According to HSE, an O vacancy with 2 N in place of 2 O beside it near the interface of monoclinic HfO2(001) on amorphous SiO2 (0.7 Å from interface 1, on the monoclinic HfO2 side) (remark: one site in one model; the defect moves or rebonds away from this site; includes a wider rearrangement of the stack; this method missed its lab check) has an E(-1/-2) − E_v, m-HfO2 of 4.88 eV.